Calculated properties

formula; symmetry; system; functional; result
monoclinic W3Mo4; C2/m; -; EAM (force field); bulk modulus 295 GPa
orthorhombic ZrNbZn2; Amm2; (010)-oriented surface, 4.7 Å film; DFT (PBE); work function φ 3.52 eV
Li3FeCo2O6; C2/m; -; DFT (PBEsol); "lattice constant a 9.576 Å; b-axis lattice constant 2.843 Å; unit cell dimension c 8.070 Å"
FeB-type YNi; -; (010)-oriented surface, 4.1 Å film; DFT (PBE); "average nearest-neighbour interatomic distance 2.496 Å; distance between the top and bottom atomic planes of the slab 2.087 Å; shortest nearest-neighbor distance 2.330 Å"